Mo8Cu [I4/mmm, #139] (+1% axial strain in the [110] direction) was studied in DFT-r2SCAN, where its mean lateral strain ε_lat equals -0.347 %.
Sn3CGe2 [P-4m2] (+1.5% uniaxial strain along [001]) was studied in DFT-r2SCAN, where its mean lateral strain ε_lat equals -0.449 %.
Within DFT-PBEsol, Cd3Dy [I4/mmm] (+1.2% uniaxial strain along [110]) is found to have a mean lateral strain ε_lat of -0.448 %.
C4Si [R3m] (+2.4% uniaxial strain along [0001]) was studied in DFT-r2SCAN, where its mean lateral strain ε_lat equals -0.220 %.
Within DFT-HSE06, Al5InAs3P3 [P3m1, #156] (-0.75% axial strain in the [11-20] direction) is found to have a mean lateral strain ε_lat of 0.186 %.
Within DFT-r2SCAN, anti-CdI2-type Ti2O [P-3m1] (-1% uniaxial strain along [1-100]) is found to have a mean lateral strain ε_lat of 0.246 %.
MoWNbS6 [P3m1, #156] (+1.5% axial strain in the [11-20] direction) was studied in r2SCAN+D3(BJ), where its mean lateral strain ε_lat equals -0.342 %.
GeSb2Te4 [R3m] (-1.2% uniaxial strain along [11-20]) was studied in rev-vdW-DF2, where its mean lateral strain ε_lat equals 0.334 %.
Within DFT-r2SCAN, Zr2Si [I4/mcm, #140] (-0.75% axial strain in the [001] direction) is found to have a mean lateral strain ε_lat of 0.179 %.
Fe2YGeP [I4mm, #107] (+1.2% axial strain in the [110] direction) was studied in DFT-r2SCAN, where its mean lateral strain ε_lat equals -0.294 %.
2H-TaLiS2 (-0.5% axial strain in the [1-100] direction) was studied in DFT-r2SCAN, where its mean lateral strain ε_lat equals 0.107 %.
Within DFT-HSE06, AlLaS3 [R-3c, #167] (+3% axial strain in the [1-100] direction) is found to have a mean lateral strain ε_lat of -0.876 %.
Within DFT-r2SCAN, In2AgAuNi [P3m1, #156] (-1% axial strain in the [11-20] direction) is found to have a mean lateral strain ε_lat of 0.456 %.
Within DFT-r2SCAN, CoMo2 [I4/mcm, #140] (-1.5% axial strain in the [110] direction) is found to have a mean lateral strain ε_lat of 0.517 %.
MgAu3 [I4/mmm, #139] (-1% axial strain in the [001] direction) was studied in DFT-r2SCAN, where its mean lateral strain ε_lat equals 0.452 %.
Ni15CoFe4 [P4/mmm, #123] (-3% axial strain in the [110] direction) was studied in DFT-PBEsol, where its mean lateral strain ε_lat equals 0.827 %.